Calculated properties

Within rev-vdW-DF2, Sb2Se2Te in R3m (+3.6% shear strain between [11-20] and [0001]) is found to have a ΔE vs. the undeformed cell of 2.997 meV/atom and a σ_shear of 0.905 GPa.
Within MACE-MPA-0 (machine-learned potential), UCuAs2 in P4/nmm (+1% biaxial strain in the (001) plane) is found to have a ΔE vs. the undeformed cell of 1.784 meV/atom and an avg. in-plane stress (+ = tension) of 1.503 GPa.
AgHgSI in Pmma (+0.8% biaxial strain in the (001) plane) was studied in r2SCAN, where its ΔE vs. the undeformed cell equals 0.262 meV/atom and its avg. in-plane stress (+ = tension) equals 0.191 GPa.
WK₄O₅ in I4 ((110)-plane biaxial strain: +2%) was studied in PET-OMat-S (machine-learned potential), where its ΔE vs. the undeformed cell equals 0.562 meV/atom and its avg. in-plane stress (+ = tension) equals 0.325 GPa.
Within PBEsol, Zn₂CuBa in Cmcm ((100)-plane biaxial strain: +1%) is found to have a ΔE vs. the undeformed cell of 0.725 meV/atom and an avg. in-plane stress (+ = tension) of 0.647 GPa.
CuRbCs₄Sb₂ in R3̄m (uniaxially strained by -1% along [11̄00]) was studied in r2SCAN, where its ΔE vs. the undeformed cell equals 0.106 meV/atom and its stress along the uniaxial loading direction (positive for tension) equals -0.075 GPa.
Ca2OsBiO6 in R-3 (-3% biaxial strain in the (0001) plane, other dimensions held) was studied in SevenNet-0 (machine-learned potential), where its ΔE vs. the undeformed cell equals 25.00 meV/atom and its avg. in-plane stress (+ = tension) equals -10.08 GPa.
diyttrium carbide electride (shear strain of +2.25% between the [112̄0] and [0001] directions) was studied in PET-MAD-S 1.6 (machine-learned potential), where its ΔE vs. the undeformed cell equals 0.287 meV/atom and its σ_shear equals 0.205 GPa.
Ti2Cu3 in Cmcm (+3% shear strain between [001] and [100]) was studied in EAM (force field) (remark: doubtful: it relaxed to a cell whose proportions differ from the given one's by over 8%), where its ΔE vs. the undeformed cell equals 3.185 meV/atom and its σ_shear equals 2.364 GPa.
wurtzite InAs in P63mc (+3% uniaxial strain along [0001], other dimensions held) was studied in GFN1-xTB (tight binding), where its ΔE vs. the undeformed cell equals 6.952 meV/atom and its stress along the uniaxial loading direction (positive for tension) equals 2.598 GPa.
stannite SnCdCu₂Te₄ (uniaxially strained by +3% along [110]) was studied in PBEsol, where its ΔE vs. the undeformed cell equals 4.256 meV/atom and its stress along the uniaxial loading direction (positive for tension) equals 1.585 GPa.
Ge₆Se₅Te in C2/m (uniaxially strained by +1% along [010]) was studied in r2SCAN, where its ΔE vs. the undeformed cell equals 0.555 meV/atom and its stress along the uniaxial loading direction (positive for tension) equals 0.800 GPa.
ordered Mg₀.₂Cd₀.₈S₀.₆Te₀.₄ in R3m (+3% strain along the [0001] axis, no transverse cell relaxation) was studied in MACE-MPA-0+D3(BJ) (machine-learned potential), where its ΔE vs. the undeformed cell equals 6.058 meV/atom and its stress along the uniaxial loading direction (positive for tension) equals 2.233 GPa.
PdRb₂H₆ in Fm3̄m (biaxially strained by +1% in the (001) plane, cell otherwise fixed) was studied in r2SCAN, where its ΔE vs. the undeformed cell equals 0.375 meV/atom and its avg. in-plane stress (+ = tension) equals 0.340 GPa.
ordered In₀.₂₅Ga₀.₇₅Sb₀.₅As₀.₅ in P3m1 (uniaxially strained by +2.4% along [11̄00]) was studied in SG4, where its ΔE vs. the undeformed cell equals 3.594 meV/atom and its stress along the uniaxial loading direction (positive for tension) equals 1.776 GPa.
Within r2SCAN, MgPdAu6 in I4/mmm (-2.4% biaxial strain in the (001) plane) (remark: doubtful) is found to have a ΔE vs. the undeformed cell of 6.378 meV/atom.